Computed values

* Ta5Au (space group C2/m): EAM (force field) (remark: doubtful: it relaxed to a cell whose proportions differ from the given one's by over 8%) lowest optical phonon at the zone centre (negative if imaginary) 67.95 cm⁻¹
* Fe6InGe (space group P4/mmm, tetragonal): PET-OMat-S (machine-learned potential) lowest optical phonon at the zone centre (negative if imaginary) 108.0 cm⁻¹
* CuVF6 (space group R-3): CHGNet 0.3.0 (machine-learned potential) lowest optical phonon at the zone centre (negative if imaginary) 51.58 cm⁻¹
* Co3AlCu2 (space group Amm2, orthorhombic): MACE-MPA-0 (machine-learned potential) lowest optical phonon at the zone centre (negative if imaginary) 129.0 cm⁻¹
* Ti2NbMo3 (space group R-3m, rhombohedral): DFT-PBEsol lowest optical phonon at the zone centre (negative if imaginary) 145.6 cm⁻¹
* YIrP (space group P-6m2): vdW-DF3-opt1 lowest optical phonon at the zone centre (negative if imaginary) 116.0 cm⁻¹
* LiNbRhTl (space group F-43m, cubic): vdW-DF-C09 lowest optical phonon at the zone centre (negative if imaginary) 155.7 cm⁻¹
* C4H5N3O2 (space group P1, triclinic), under 3 GPa pressure: r2SCAN+D3(BJ) lowest optical phonon at the zone centre (negative if imaginary) 105.1 cm⁻¹
* Mg2AgGaSeO3 (space group Cm): SevenNet-0 (machine-learned potential) lowest optical phonon at the zone centre (negative if imaginary) 66.08 cm⁻¹
* CdBr2, isolated sheet: BLYP lowest optical phonon at the zone centre (negative if imaginary) 62.09 cm⁻¹
* CS2 (space group P4_2/mnm, tetragonal), under 4.5 GPa pressure: rVV10 lowest optical phonon at the zone centre (negative if imaginary) 91.82 cm⁻¹
* ScGaO3 (space group R-3, rhombohedral): DFT-PBEsol lowest optical phonon at the zone centre (negative if imaginary) 173.0 cm⁻¹, mean electronic relative permittivity 4.560, long-wavelength refractive index (mean over directions) 2.135, birefringence (extraordinary less ordinary index) -0.178